{"compound": "[Cu(C4H4NO2)(H2O)4]⁺ cation in water", "system": "square pyramidal, doublet, ligand bound by 1 amide N; ligand, in any protonation state: succinimidate", "method": "B3LYP-D4/C-PCM with 12 explicit outer waters", "mean bond length from Cu to the ligand's amide N [Å]": 2.042, "mean Cu–O(H2O) bond length [Å]": 2.082, "count of donated hydrogen bonds to outer-sphere water": 6, "number of H-bonds accepted by the solute from the outer waters": 3}